{"compound": "OH-terminated anatase TiO2(001) (4.7 terminal OH nm⁻²)", "system": "surface Ti atom (bonded to 6 O; 1.5 Å below the adsorbate-free surface's top heavy atom) beside intact adsorbed BuPO3H2, areal coverage of 0.78 per square nanometer", "method": "PBEsol ΔSCF on r2SCAN+rVV10 geometries", "remark": "its lab check passed, but had no case like this; the real surface's full reconstruction is left out; its calibration, in a metal, may not carry over; less sure for a transition metal in a compound", "Ti 2p3/2 binding energy (referenced to the vacuum level of the adsorbate-free surface, calibrated to one measured line) [eV]": 462.62}
{"compound": "clean TiN(100)", "system": "surface Ti atom (bonded to 5 N, and to C of the adsorbate; level with the adsorbate-free surface's top heavy atom; one of 2 alike) beside reacted NiCp2 (split into C5H5Ni (on N) and C5H5 (on Ti)), areal coverage of 0.86 per square nanometer", "method": "RPBE ΔSCF on r2SCAN+rVV10 geometries", "remark": "its lab check passed, but had no case like this; its calibration, in a metal, may not carry over; other products may be lower", "BE(Ti 2p3/2) relative to the Fermi edge with single-line experimental calibration [eV]": 454.93}